Task: estimate the PBEsol on HSE06 geometries result for Ca on Al's site next to interstitial H in α-Al2O3 (R-3c) (charge +1, spin 1/2, about C1 symmetry, nucleus: H with 1 O at 0.99 Å and 1 Ca at 2.15 Å, part of the defect, 6.02 Å from the atom with the most spin).
Answer: ¹H isotropic hyperfine coupling constant 0.04 MHz, T(¹H) (A∥ = A_iso + 2T) 0.67 MHz and net unpaired spin inside the atomic Voronoi polyhedron 0.000 electrons

Q: What does r2SCAN meta-GGA give for polar orthorhombic ZrO₂ (space group Pca2_1) with 6.25% of the cations replaced by La and 6.25% by Nb ((001) film at 0% biaxial strain, one quasi-random Zr28La2Nb2O64 cell, lowest unconstrained path found for polarization reversal in 32 formula units) (remark: not checked against measurements)?
A: The barrier height for polarization switching is 15.8 meV per formula unit.

Q: What does ωB97M-V without VV10//ωB97X-D3(BJ) give for gaseous Fe(CO)3(thf) (name: tricarbonyl(tetrahydrofuran)iron) (remark: not checked against measurements)?
A: The static isotropic electronic polarizability α_iso is 19.3 Å³.

Q: What does DD-PBE0 on HSE06 geometries give for a N-on-O substitution next to a N-on-O substitution in B1 magnesium monoxide (charge -1, spin 1/2, about D2h symmetry, nucleus: Mg with 5 O at 2.11 to 2.13 Å and 1 N at 2.12 Å, 2.12 Å from the atom with the most spin, mean of 4 alike) (remark: the isotropic part lacks core polarization)?
A: The A_iso(²⁵Mg) is -2.87 MHz and the anisotropic ²⁵Mg hyperfine coupling constant b (A∥ = a + 2b) is -0.83 MHz.

Q: What does PBE0-D3(BJ)/SMD//B3LYP-D4 with no outer waters and a literature proton hydration energy give for the acid dissociation [Au(C₂HO₄)(H₂O)] ⇌ [Au(C₂O₄)(H₂O)]⁻ + H⁺ in water (ligand, in any protonation state: oxalate) (remark: the same calculation in ωB97M-V/SMD missed its lab check; the method's mean absolute error on like measurements is 4.1 log units)?
A: The acid dissociation constant (pKa) at 25 °C is 4.4.

Task: estimate the r²SCAN ΔSCF result for the O atom (of those within 4 Å) whose 1s level changes most at an O vacancy (charge 0) in a-InGaZnO (In:Ga:Zn = 1:3:2) (remark: not checked against measurements; a learned potential made the glass; some sites include a lasting rearrangement of the glass).
Answer: O 1s BE shift vs. the defect-free film's O mean (average of 32 sites) 0.09 eV, O 1s core-level shift (CLS) from the mean O 1s BE of the defect-free film, minimum across 32 sites -0.82 eV, shift in O 1s core-electron binding energy (ΔCEBE) from the O average of the film without defects, maximum of 32 sites 0.90 eV, 1σ spread of the O 1s core-level binding-energy shift over 32 sites 0.42 eV, mean O 1s binding-energy shift of the 10 sites coordinated by 2 Ga and 1 Zn, referenced to the mean for O in the defect-free film 0.01 eV and mean O 1s binding-energy shift of the 5 sites coordinated by 1 Ga and 3 Zn, referenced to the mean for O in the defect-free film -0.22 eV

Task: estimate the rev-vdW-DF2 result for solid Fe(C14H15)(C5Me5) (C14H15 has SMILES Cc1c2c(c(C)[c-]3cccc13)CCC2) (molecular crystal, space group P-1, 2 formula units per primitive cell).
Answer: density ρ 1.352 g/cc and lowest Γ-point optical phonon wavenumber 27 cm-1

Task: estimate the LAK with a full core hole on r²SCAN geometries result for an O atom (neighbours Zn at 1.96 Å (which has 4 O), Zn at 1.97 Å (3 O), Zn at 2.05 Å (4 O), Zn at 2.09 Å (4 O); 2.95 Å from the defect) at an O vacancy (charge 0; the missing O was bonded to 2 Ga and 1 Zn; nearest metals Ga at 1.6 Å, Ga at 1.8 Å, Zn at 2.5 Å, Zn at 3.0 Å and Zn at 3.4 Å) in non-crystalline Ga-Zn oxide of metal composition Ga:Zn = 1:5 (1 eV broadening, energy scale calibrated to ZnO's measured peak) (remark: not checked against measurements; a learned potential made the glass).
Answer: σ_peak (O K-edge absorption, 1st of 4 peaks) 1.11 Mb, absolute height of the 2nd of 4 peaks in the oxygen K-edge absorption spectrum 0.78 Mb, O K-edge XAS peak height (absolute cross section, 3rd of 4 peaks) 0.50 Mb and O K-edge absorption cross section at the 4th of 4 peaks 0.54 Mb

Q: What does HSE06 hybrid DFT give for a Si-on-C antisite defect next to O at an interstitial site in 4H-carborundum (on the quasi-cubic site of C, net spin 0 μB at charge +2 and 1 μB at charge +1, in a metastable form at charge +2) (remark: one charge is never the lowest (negative U))?
A: The (2+/+) defect level above the top of the valence band is 1.48 eV and the (2+/+) defect level below the bottom of the conduction band is 1.66 eV.

Task: estimate the r²SCAN ΔSCF result for a N-on-P substitution next to an In-site vacancy in zinc blende indium monophosphide (charge -3, atom: In with 1 N at 2.12 Å and 3 P at 2.61 to 2.62 Å, 2.1 Å from the defect) (remark: such values missed their lab check, which had only other elements; one k-point can split like atoms by about 0.3 eV).
Answer: In 3d core-electron binding energy shift (ΔCEBE) relative to the pristine lattice -0.87 eV, initial-state term of ΔEB(In 3d) (defective minus perfect crystal) -0.97 eV and final-state relaxation contribution to the In 3d BE shift from the perfect-lattice value 0.10 eV

Task: estimate the DD-r²SCAN + one-dimensional multiphonon theory with HSE06 coupling result for Al on Ga's site next to Li on Ga's site in wurtzite GaN (P63mc) (net spin 2 μB at charge 0 and 1 μB at charge -1) (remark: from an extrapolated curve; near or past the s-wave limit, so it only shows fast capture; such values missed their lab check badly, and real capture can be far faster).
Answer: direct nonradiative multiphonon hole capture cross section at T = 300 K, initial charge state -1 2.3e-13 cm²

Task: estimate the G0W0@ωB97X-D3(BJ)//ωB97X-D3(BJ) result for gaseous Co(CO)2(NO)(NMe3) (name: dicarbonyl(nitrosyl)(trimethylamine)cobalt) (remark: not checked against measurements; spin-contaminated).
Answer: IE of occupied level 7, numbered from the top with degenerate levels merged 9.2 eV, IE of occupied level 8, numbered from the top with degenerate levels merged 10.8 eV, IE of occupied level 9, numbered from the top with degenerate levels merged 11.1 eV, IE of occupied level 10, numbered from the top with degenerate levels merged 13.7 eV, IE of occupied level 11, numbered from the top with degenerate levels merged 14.0 eV and IE of occupied level 12, numbered from the top with degenerate levels merged 14.1 eV

Task: estimate the harmonic transition-state theory on r²SCAN+rVV10//rev-vdW-DF2 result for the reaction Si3H8* → SiH3SiHSiH3* + H* on Ni-terminated δ-Ni2Si(100) (axes b < a < c) precovered with 2.9 CH2CHCH2 per nm² (1.05 nm² cell) (remark: the same calculation in rev-vdW-DF2 missed its lab check on clean surfaces' barriers; the layer rearranges into a higher form than its reference, and a lower one may exist; an adsorbate has partly split; an adsorbed state may be short-lived).
Answer: log10 kb (s⁻¹ per site, unit coverages) at 300 °C 9.9

Task: estimate the r2SCAN meta-GGA result for C interstitial at the coincidence-site-lattice interface between RuAl(110) and O-terminated α-SiO₂(0001) (quartz) (one solute atom per 1.26 nm², matched at 10:6 surface cells, rotated by 0°, SiO2 strained by 1.1% and -1%) (remark: not checked against measurements; an idealized interface, with no sites tried inside the SiO2; the partner has distorted; may not be fully relaxed; the host has moments that may be an artifact; the interface was relaxed in a higher electronic state; the conductor would break within itself first; the fracture surfaces are metastable; the bare oxygen-rich face may have a lower form).
Answer: free surface segregation energy, bulk RuAl interstitial site → RuAl fracture surface (negative when surface-bound) -0.97 eV

Task: estimate the DD-r²SCAN result for a vanadium-on-Ti substitution in anatase titanium(IV) oxide (net spin 1 μB at charge 0 and 2 μB at charge -1) (remark: such barriers missed their lab check, and real ones can be far lower).
Answer: classical electron trapping barrier from configuration-coordinate potential energy curves, defect charge 0 before capture 0.00 eV and activation barrier for capture of an electron at charge 0, Marcus model 0.00 eV

Q: What does r²SCAN+rVV10 give for an O atom (in C5HF6O2; bonded to C, and to 2 Hf of the surface) of reacted hexafluoroacetylacetone (enol) (split into C5HF6O2 (on Hf and O) and H (on O)) on clean m-HfO₂(001) (coverage 0.95 per nm²) (remark: the surface is metastable, as it has a lower form; other products may be lower)?
A: The length of the O–C bond is 1.42 angstrom, the shortest O–Hf_surf bond distance is 2.09 angstrom, the largest O(adsorbate)–Hf(surface) bond distance is 2.25 angstrom and the z − z(top heavy atom of the adsorbate-free surface) is -0.1 angstrom.

Task: estimate the LAK on r²SCAN geometries result for an O atom (bonded to 3 Ga; 3.08 Å from the defect) at interstitial H (charge -1; as H on metal; nearest metals Ga at 1.6 Å, Zn at 1.9 Å, Ga at 3.0 Å, Ga at 3.3 Å and Ga at 3.6 Å) in non-crystalline Ga-Zn oxide of metal composition Ga:Zn = 2:1 (remark: such values missed their lab check; a learned potential made the glass; usually not the lowest form at this charge; includes a lasting rearrangement of the glass).
Answer: ¹⁷O quadrupole coupling constant (C_Q) 6.45 MHz

Task: estimate the r²SCAN ΔSCF on r²SCAN+rVV10 geometries result for a Cl atom (in Cl2HSi; bonded to Si) of reacted SiHCl3 (split into Cl2HSi (on Al) and Cl (on Al)) on pristine Al(111) (coverage 0.91 per nm²) (remark: its lab check passed, but had no case like this; other products may be lower).
Answer: Cl 2p3/2 core-level binding energy (CLBE, Fermi-level reference, aligned to one measured peak) 199.32 eV

Q: What does optB88-vdW//rev-vdW-DF2 give for the CoH(PF₃)₃* fragmentation step giving CoH(PF₃)₂* + PF₃* on an Co(0001) slab (remark: this method puts whole depositions too far uphill)?
A: The reaction energy with each species adsorbed separately is -0.04 eV.

Task: estimate the PBEsol on HSE06 geometries result for a C-on-N substitution next to a N-site vacancy in c-boron nitride (charge -1, spin 1/2, about Cs symmetry, nucleus: B with 2 N at 1.53 to 1.54 Å and 1 C at 1.56 Å, 2.53 Å from the atom with the most spin).
Answer: isotropic ¹¹B hyperfine coupling constant 75.6 MHz, axial part b of the boron-11 hyperfine tensor (where A∥ = a + 2b) 8.58 MHz, ¹¹B nuclear quadrupole coupling eQV_zz/h 2.17 MHz and net unpaired spin inside the atomic Voronoi polyhedron 0.134 electrons

Q: What does PBEsol ΔSCF on r²SCAN+rVV10 geometries give for an Al atom (in AlCl2; bonded to 2 Cl, and to 2 O of the surface) of the adsorbed product of the step O-H* + AlCl3 → O-AlCl2* + HCl on Ge(100)-2×1 surface saturated with H–Ge–Ge–OH dimers, all oriented the same way within a row (coverage 0.78 per nm²) (remark: its lab check passed, but had no case like this; its calibration, in a metal, may not carry over; the product may have lower forms)?
A: The Al 2p3/2 BE (vs. E_vac of the adsorbate-free surface, one-point calibration to experiment) is 78.82 eV.

Q: What does HSE06-D3(BJ)//r²SCAN+rVV10 give for the etch step (*Si)2CF2 → the surface without it + CF2(g) (CF2 leaving; once the site has reacted with 1 F2; C in place of the reacting Si atom) on Si(100)-2×1 with the dangling bond of every dimer atom saturated by one F (1.18 nm² cell) (remark: its k-points omit Γ, so the gap may be too wide)?
A: The theoretical electronic gap of the starting thin slab model, counting surface states is 1.92 eV, the highest occupied level of the slab relative to the vacuum level before reaction is -7.17 eV, the energy of the lowest unoccupied state of the initial slab, referenced to vacuum is -5.25 eV, the theoretical HOMO–LUMO gap of the thin slab after the step (including surface states, any gaseous product removed) is 1.33 eV, the slab HOMO energy vs. vacuum after reaction, with any gas-phase product removed is -7.04 eV and the E_LUMO of the reacted slab (E_vac = 0, any gas product removed) is -5.71 eV.

Task: estimate the RPBE//rev-vdW-DF2 result for the reaction MoI4* → MoI3* + I* on Si-terminated Mo3Si(110) precovered with 14.8 H per nm² (1.35 nm² cell) (remark: the layer rearranges into a higher form than its reference, and a lower one may exist).
Answer: transition-state energy referenced to the vapor-phase reactant -0.54 eV and ETS(covered) − ETS(clean), both relative to the gas phase 1.17 eV

Q: What does CCSD(T) with measured sublimation enthalpies and rev-vdW-DF2's formation energy of the solid give for the reaction Ni(PF3)4(g) + SiH3CH3(g) → NiSi(s) + 4 PF3(g) + H2(g) + CH4(g)?
A: The 298 K reaction enthalpy is 0.37 eV.

Q: What does r²SCAN+rVV10 give for a shorted capacitor of monoclinic (P21/c) Hf0.5Zr0.5O2 (001) between Ni(001) electrodes (8 cation planes thick, ordered alloy, clamped to the polar phase's lattice, twofold axis a along the polar phase's long axis, fcc Ni strained to fit the film, abrupt single-domain model, at the narrower of its two interfaces) (remark: not checked against measurements)?
A: The surface density of contacts between the film's Zr and the electrode's Ni is 13.3 per nm², the minimum Zr(film)–Ni(electrode) interatomic distance d_min is 2.81 angstrom and the ⟨d⟩ of Zr(film)–Ni(electrode) contacts is 3.22 angstrom.

Task: estimate the harmonic transition-state theory on RPBE//rev-vdW-DF2 result for the surface step Zr(CH₃)₂* → Zr(CH₃)* + CH₃* on Al-terminated ZrAl₃(110) with the D0₂₃ structure (remark: the saddle has no imaginary mode on a rigid slab).
Answer: decadic logarithm of the forward rate coefficient in s⁻¹ at 200 °C 6.1, decadic logarithm of the forward rate coefficient in s⁻¹ at 300 °C 7.6, decadic logarithm of the forward rate coefficient in s⁻¹ at 400 °C 8.7 and log10 kb (s⁻¹ per site, unit coverages) at 300 °C 6.7

Task: estimate the r2SCAN meta-GGA result for a Sc-on-Mo substitution in Mo₃Al (Pm3̄n) (rich limits set by the pure elements or spontaneous vacancies, ignoring other compounds) (remark: not checked against measurements).
Answer: solution energy of Sc under Mo-rich conditions, relative to bulk Sc 0.52 eV and solution energy of Sc under Al-rich conditions, relative to bulk Sc 0.18 eV

Task: estimate the r2SCAN meta-GGA result for Cu substituting for Hf in amorphous Hf₄₁Si₁₁N₄₈ (mean over sites) (remark: not checked against measurements; a learned potential made the glass; some hops differ from the host atom's; only 2 sites gave a value; sites were chosen for an easy hop of the host's atom).
Answer: attractive interaction energy with a neighbouring Hf vacancy (negative if repulsive) -0.46 eV and Q − Q_self for the vacancy hop, with Hf as the self-diffusing atom (barrier difference less binding) -0.88 eV

Task: estimate the rev-vdW-DF2 result for a layer of atomic F on the Mo/Si-terminated tetragonal MoSi2(110) surface (5.6 F atoms/nm²) (remark: this method missed its lab check on pure metals).
Answer: ⟨E_ads⟩ per F, reference HF(g) − ½ H₂(g), negative if exothermic -0.98 eV

Q: What does PBEsol on HSE06 geometries give for a Li-on-Zn substitution next to a Zn-on-Ga antisite defect in indium gallium zinc oxide (InGaZnO₄) (P2/m) (Ga and Zn ordered in rows, charge +1, spin 3/2, about C1 symmetry, nucleus: In with 6 O at 2.15 to 2.24 Å, 4.45 Å from the atom with the most spin) (remark: the isotropic part lacks core polarization)?
A: The ¹¹⁵In isotropic hyperfine constant is -23.9 MHz and the b(¹¹⁵In) (A∥ = a + 2b) is 0.59 MHz.

Task: estimate the r2SCAN meta-GGA result for an O atom (bonded to 4 In; 2.93 Å from the defect) at an O vacancy holding one H (charge +1; as H on metal; the missing O was bonded to 2 In and 1 Ga; nearest metals In at 1.8 Å, In at 2.2 Å, Ga at 2.8 Å, In at 3.2 Å and In at 3.6 Å) in a-InGaZnO (In:Ga:Zn = 10:1:1) (remark: not checked against measurements; a learned potential made the glass; without the cell's charged background, about 0.2 eV higher per unit of positive charge; with the core hole its sign may differ).
Answer: O 1s binding energy shift without final-state effects, relative to the O average in the defect-free film 0.40 eV and initial-state O 1s core-level binding energy shift relative to the same atom in the defect-free structure -0.01 eV

Q: What does r²SCAN on r²SCAN+rVV10 geometries give for a C atom (in C2H6Al; bonded to 3 H and Al; C-Al 1.96 Å) of reacted AlMe3 (split into C2H6Al (on O) and CH3 (on Zn)) on (0001) face of wurtzite-structure ZnO after hydroxylation, carrying 5.6 OH bridges per nm² (coverage 0.92 per nm²) (remark: the slab has an unscreened polarization field; other products may be lower)?
A: The initial-state Bader charge of C (no core hole) is -0.68 e, the Bader charge of C with the core hole (hole charge included) is -1.34 e and the Bader electrons gained by the adsorbate upon core-hole creation (overestimates the charge transfer) is 0.15.